Simulation summary

crystal, symmetry, system, theory, remark, result
Zr₃Pt₅, P4/mmm, "zirconium-site hafnium (14-fold site), 1-in-12 replacement", HSE06 hybrid DFT, -, DOS within ~0.4 eV of E_F 0.341 states/eV per atom
Fe₃Co₂Pt₂Ni₅, Pmm2, -, DFT (PBEsol), -, DOS within ~0.4 eV of E_F 0.849 states/eV per atom; spin polarization ratio near the Fermi energy -42.35 %; largest atomic spin magnetic moment 2.924 μB
Ba3Rh7B2, C2/m, -, rev-vdW-DF2, -, DOS within ~0.4 eV of E_F 0.967 states/eV per atom
copper aluminate spinel, -, "aluminum-site iridium, with 25% iridium", PBEsol+SOC, -, DOS within ~0.4 eV of E_F 0.495 states/eV per atom; net magnetic moment of the simulation cell (spin only) 1.674 μB; largest atomic spin magnetic moment 0.424 μB; maximum absolute site-resolved orbital moment m_orb 0.284 μB
Nb₆WRh, I4/mmm, "neutral missing niobium atom (8-fold site), 32-atom supercell", BEEF-vdW, -, DOS within ~0.4 eV of E_F 0.931 states/eV per atom
Y6Se2S3, C2/m, "Lu substituting for Y (next to 6 S), 1 in 18", HSE06 hybrid DFT, -, DOS within ~0.4 eV of E_F 0.486 states/eV per atom
TaWSe₂Te₂, P3m1, "selenium-site arsenic (site 2 of 4), 1-in-12 replacement", HSE06 hybrid DFT, -, DOS within ~0.4 eV of E_F 0.322 states/eV per atom
MnCo2Ge, Fm-3m, "Ta substituting for Ge, 25% Ta", DFT (PBEsol), -, DOS within ~0.4 eV of E_F 0.436 states/eV per atom; spin polarization ratio near the Fermi energy 29.47 %; net magnetic moment of the simulation cell (spin only) 20.97 μB; largest atomic spin magnetic moment 3.304 μB
W₂Ni₅Pt, P4̄m2, well-separated dopants, r2SCAN meta-GGA, "doubtful: the average over energy may be far from the value at the Fermi level itself, and can even change the other way", DOS within ~0.4 eV of E_F 0.364 states/eV per atom
Sr₃Ag₉In₂, C2/m, "strontium-site barium (18-fold site), 1-in-6 replacement", DFT (PBEsol), -, DOS within ~0.4 eV of E_F 0.432 states/eV per atom
RuSn₂, I4/mcm, "tin-site germanium, with 6.25% germanium", HSE06 hybrid DFT, -, DOS within ~0.4 eV of E_F 0.438 states/eV per atom
LaRuPdSi₂, I4̄m2, "lanthanum-site barium, 1-in-9 replacement", r2SCAN+rVV10+SOC, -, DOS within ~0.4 eV of E_F 0.515 states/eV per atom
Nb₅Ru, P4/mmm, "neutral missing ruthenium atom, 24-atom supercell", DFT (PBEsol), -, DOS within ~0.4 eV of E_F 0.974 states/eV per atom
Pd₂Au₇, P3̄1m, -, DFT (PBEsol), -, DOS within ~0.4 eV of E_F 0.395 states/eV per atom
Sc₅SbSe₄, C2/m, "selenium-site sulfur (site 1 of 2), 1-in-12 replacement", OFR2, -, DOS within ~0.4 eV of E_F 0.569 states/eV per atom
ThSi2-type yttrium disilicide, I4₁/amd, "yttrium-site scandium, 1-in-10 replacement", r2SCAN meta-GGA, -, DOS within ~0.4 eV of E_F 0.396 states/eV per atom